DFT results

| formula | symmetry | system | method | remark | result | measured |
|---|---|---|---|---|---|---|
| NdZn2Si2 | I4/mmm, tetragonal | - | DFT (r2SCAN) | 4f moments left out | net moment 0.0 μB per atom | - |
| Ti3Si(30-31) surface | P6_3/mmc, hexagonal | - | DFT (r2SCAN) | - | surface energy 2.1 J/m² | - |
| Ba3Si6O6(CN2)3N4 | P3 | - | PBE0 | - | calculated band gap 6.2 eV | - |
| rutile HfO2 | - | - | DFT-PBEsol | - | energy of formation -3.5 eV per atom | HfO2 (phase not stated): formation enthalpy = -273.6 kcal/mol (298.15 K, combustion calorimetry) |
| Al4B6O15 | R3 | - | a learned potential, quasi-harmonic to first order, on a structure that the potential relaxed and DFT didn't | - | thermal expansion along c at 300 K by a learned potential 0.0 10⁻⁶/K | - |
| irarsite (IrAsS) | P2_13, cubic | (100) surface | DFT (r2SCAN) | - | ionization potential 5.2 eV | - |
| CuZnSe2 | P3m1, trigonal | - | DFT (r2SCAN) | - | least plasma energy over polarisations 0.45 eV; ratio of the second-greatest to the greatest of the three principal plasma energies 1; share of sunlight that a flat surface absorbs 63 %; transmittance of daylight through a film 10 nm thick 90 %; plasmonic quality −ε1/ε2 at 633 nm 0.00; reflectance at 633 nm 9 % | - |
| BiNb3O9 | Pc | - | hybrid DFT (HSE06) | - | energy of formation -2.5 eV per atom | - |
| CaMo2O4 | P-1, triclinic | - | hybrid DFT (HSE06) | - | energy of formation -2.2 eV per atom | - |
| Zr2FeNiSb2 | I-42d | - | DFT (r2SCAN) | - | energy of formation -0.7 eV per atom | - |
| Hf3Te2 | I4/mmm, tetragonal | - | r²SCAN+rVV10 | - | net moment 0.0 μB per atom | - |
| Cs7B12H12 | R-3m, rhombohedral | - | DFT (r2SCAN) | - | volume 26 Å³ per atom | - |